DFT results

According to DFT-r2SCAN, a Ga atom (bonded to 4 O; 3.68 Å from the defect) at an O vacancy (charge +2; the missing O was bonded to 2 In and 1 Ga; nearest metals In at 2.3 Å, Ga at 2.9 Å, In at 3.0 Å, Ga at 3.7 Å and Ga at 3.8 Å) in InGaZnO4 in the amorphous phase (remark: not checked against measurements; a learned potential made the glass; without the cell's charged background, about 0.2 eV higher per unit of positive charge; with the core hole its sign may differ) has an initial-state Ga 1s binding-energy shift (relative to its element's mean in the defect-free film) of 0.13 eV and an initial-state Ga 1s binding-energy shift (relative to the same atom without the defect) of 0.05 eV.